Within DFT (LDA), an In-for-Pd substitution (InPd) in Zn2CuPd (P4/mmm) (1 in 8) (remark: doubtful: it includes the strain energy of another functional's geometry) is found to have a substitution energy of 1.8 eV.

A Sb-for-Pb substitution (SbPb) (site 2 of 2) in Pb2NaRbAs2 (P3m1) (1 in 8) was studied in r2SCAN+SOC (remark: doubtful), where its substitution energy equals 0.5 eV.

Within PET-OMat-S (machine-learned potential), a Sc-for-Ca substitution (ScCa) (9-fold site) in Cu2Mg2Ca3As4 (P-3m1) (1 in 9) is found to have a substitution energy of 0.7 eV.

Within hybrid DFT (HSE06), a Se-for-Br substitution (SeBr) in PdRb2I2Br4 (I4/mmm) (1 in 16) (remark: doubtful: it includes the strain energy of another functional's geometry) is found to have a substitution energy of 1.7 eV.

A Pt-for-Ag substitution (PtAg) (next to 5 Ag, 4 Sc and 1 Ti) in Ag4TiSc (P4/mmm) (1 in 16) was studied in DFT (PBEsol), where its substitution energy equals -1.5 eV.

Within hybrid DFT (HSE06), a Br-for-Te substitution (BrTe) in LiNaCs2Te2 (P-4m2) (1 in 8) is found to have a substitution energy of 0.8 eV.

A Te-for-As substitution (TeAs) (site 1 of 4) in AlGa2As2Sb (P3m1) (1 in 12) was studied in N12 (remark: doubtful), where its substitution energy equals 0.6 eV.

Within DFT (PBEsol), P substituting for C in TaNbCN (P3m1) (1 in 9) is found to have a substitution energy of 0.4 eV.

Within DFT (r2SCAN), an In-for-Si substitution (InSi) in UBaSi2O8 (Cmcm) (1 in 4) is found to have a substitution energy of 7.3 eV.

An As-for-S substitution (AsS) (site 1 of 5) in Ta2Hf3S5Se5 (P3m1) (1 in 15) was studied in DFT (r2SCAN) (remark: doubtful: it includes the strain energy of another functional's geometry), where its substitution energy equals 1.4 eV.

Within MS1, La substituting for Ti in 1T-TiS2 (P-3m1) (1 in 9) (remark: doubtful: it includes the strain energy of another functional's geometry) is found to have a substitution energy of 0.8 eV.

Within rVV10, an Ir-for-Te substitution (IrTe) (6-fold site) in Te4O9 (R-3) (1 in 16) is found to have a substitution energy of 1.4 eV.

Within DFT (PBEsol), a Zr-for-Sc substitution (ZrSc) in Cr4TaSc (F-43m) (1 in 4) is found to have a substitution energy of -0.4 eV.

Within DFT (PBEsol), Ti substituting for Ge in GeSb2Te4 (R3m) (1 in 7) (remark: doubtful: it includes the strain energy of another functional's geometry) is found to have a substitution energy of -0.1 eV.

Within MACE-MPA-0 (machine-learned potential), an As-for-P substitution (AsP) in Pb3Mg3P2TeO14 (P321) (1 in 4) is found to have a substitution energy of 3.9 eV.

A Sn-for-Ta substitution (SnTa) (site 1 of 2) in 4Hc-tantalum diselenide (1 in 12) was studied in DFT (r2SCAN) (remark: doubtful: it includes the strain energy of another functional's geometry), where its substitution energy equals 3.5 eV.

Within PET-OMat-S (machine-learned potential), a Ta-for-Nb substitution (TaNb) (site 1 of 2) in Nb2ZrHf2S10 (P3m1) (1 in 6) (remark: doubtful: it includes the strain energy of another functional's geometry) is found to have a substitution energy of -0.2 eV.

Within DFT (PBEsol), a Co-for-Sn substitution (CoSn) in SnCu3 (P63/mmc) (1 in 6) (remark: doubtful) is found to have a substitution energy of 1.3 eV.

Within hybrid DFT (HSE06), Ta substituting for Al in AlSb (F-43m) (1 in 27) is found to have a substitution energy of 2.9 eV.

Zr substituting for Ta (site 3 of 3) in Ta3TiVC5 (R3m) (1 in 12) was studied in TM (remark: doubtful: it includes the strain energy of another functional's geometry), where its substitution energy equals -0.4 eV.

A Pb-for-In substitution (PbIn) (site 2 of 2) in cadmium indium selenide (Fmm2) (1 in 8) was studied in hybrid DFT (HSE06) (remark: doubtful: it includes the strain energy of another functional's geometry), where its substitution energy equals 1.6 eV.

A Zn-for-Al substitution (ZnAl) (site 6 of 7) in Al7GaP3As5 (Pm) (1 in 14) was studied in hybrid DFT (HSE06) (remark: doubtful: it includes the strain energy of another functional's geometry), where its substitution energy equals 1.7 eV.

Within PET-MAD-S 1.6 (machine-learned potential), an Ir-for-Pt substitution (IrPt) (next to 12 Pt) in Pt4Rh (R-3m) (1 in 28) is found to have a substitution energy of 0.3 eV.

Within SevenNet-l3i5+D3(BJ) (machine-learned potential), a Te-for-Ga substitution (TeGa) in zinc-blende gallium arsenide (1 in 27) is found to have a substitution energy of 1.9 eV.